DFT results

Hf2PbSnO6 (Amm2), biaxial ε∥ = +2%, (010) plane | r2SCAN meta-GGA | hole mass (harmonic mean over directions): 0.663 m_e | mean in-plane stress, positive in tension: 4.684 GPa
ordered Mg0.25Cd0.5Zn0.25O (Pm) | SCAN | hole mass (harmonic mean over directions): 0.564 m_e